{"compound": "monoclinic Na3Ca(CO3)(PO4)", "space_group": "P2_1/m, monoclinic", "method": "DFT (r2SCAN)", "valence-band separation E_v1 − E_v2 [eV]": 0.00}
{"compound": "orthorhombic Rb2SnP2", "space_group": "Ibam, orthorhombic", "method": "r²SCAN+rVV10", "valence-band separation E_v1 − E_v2 [eV]": 0.29}
{"compound": "triclinic C15H10Cl2O2", "space_group": "P-1, triclinic", "method": "r²SCAN+rVV10", "valence-band separation E_v1 − E_v2 [eV]": 0.14}
{"compound": "monoclinic Ca(O2)Br", "space_group": "C2/m, monoclinic", "method": "DFT (r2SCAN)", "valence-band separation E_v1 − E_v2 [eV]": 1.16}
{"compound": "triclinic C12H11N3O3", "space_group": "P-1, triclinic", "method": "r²SCAN+rVV10", "valence-band separation E_v1 − E_v2 [eV]": 0.01}
{"compound": "Cs3SbCl2F6", "space_group": "C2/m", "method": "DFT (r2SCAN)", "valence-band separation E_v1 − E_v2 [eV]": 0.00}
{"compound": "orthorhombic Li3AuS2", "space_group": "Ibam, orthorhombic", "method": "DFT (r2SCAN)", "valence-band separation E_v1 − E_v2 [eV]": 0.32}
{"compound": "RbLi2BN2", "space_group": "I4/mmm", "method": "DFT (r2SCAN)", "valence-band separation E_v1 − E_v2 [eV]": 0.00}
{"compound": "tetragonal CaTe2", "space_group": "I4/mcm, tetragonal", "method": "r²SCAN+rVV10", "valence-band separation E_v1 − E_v2 [eV]": 1.21}
{"compound": "Ba3SrTa2O9", "space_group": "P63/m", "method": "DFT (r2SCAN)", "valence-band separation E_v1 − E_v2 [eV]": 0.00}
{"compound": "rhombohedral NaY2PaS6", "space_group": "R3, rhombohedral", "method": "r²SCAN+rVV10", "valence-band separation E_v1 − E_v2 [eV]": 0.00}
{"compound": "Li4Y3SbSe8", "space_group": "R-3m", "method": "DFT (r2SCAN)", "valence-band separation E_v1 − E_v2 [eV]": 0.92}